DFT results

Compound	System	Functional	Remark	Effective activation Gibbs energy at 80 °C (maximum rise above the lowest preceding minimum, reactants included) [kJ mol⁻¹]	log10 of the Eyring rate constant per bond (s⁻¹) at 80 °C and 1 M preassociated etchant
the aqueous cleavage of the As-O bond of As(OH)2-OAs(OH)2 (a cluster model of the native oxide of a III-V compound of As) by HCl	3 further explicit waters, etchant at 1 mol/L, its parts already together, direct path with no adduct	ωB97M-V/SMD//B3LYP-D4	this method missed its lab check; the change with temperature is unreliable	60.9	3.9